Calculated properties

We ran DFT-r2SCAN on the (011) surface of Er3Cu4Ge4 (space group Immm) (remark: on (011), nearest to Er and Ge) and found that its ΔE‡_diss from H₂(g) (r²SCAN) is 0.25 eV, its r2SCAN E_act for H₂_ads dissociation is 0.50 eV and its transition-state energy E_TS for dissociative adsorption of H₂ (r²SCAN) is 0.25 eV.